DFT results

We ran HSE06 on Al$_2$Ga$_5$P$_4$As$_3$ (R3m) and found that its CBM effective mass is 0.36 m_0.
When Cd$_3$BeTe$_2$Se$_2$ (Cmm2) is calculated with PBEsol+D3(BJ), the CBM effective mass is 0.11 m_0.
When CdPb$_2$I$_6$ (P-31m) is calculated with r2SCAN+D3(BJ) (remark: doubtful), the CBM effective mass is 0.62 m_0.
We ran PBEsol on ScAsSe$_3$ (P2$_1$/m) (remark: doubtful) and found that its CBM effective mass is 0.56 m_0.